Computed values

At the rev-vdW-DF2 level, a parallel bilayer of WSe2 in AbA AbA stacking (sites lettered from the bottom, anions in capitals) (remark: not checked against measurements; sensitive to the choice of valence shells) shows an energy relative to AbA BcB stacking of 73.08 meV per unit cell and a van der Waals gap (distance between facing atomic planes) of 3.796 Å.